We ran MACE-MPA-0 (machine-learned potential) on RhIr3O8 [#10] and found that its E_f is -0.95 eV per atom.